rhombohedral In₂Al₃P₄Sb (space group R3m), (112̄0) facet, 4.1 Å film; PET-MAD-S 1.6 (machine-learned potential); surface energy: 0.60 J m⁻²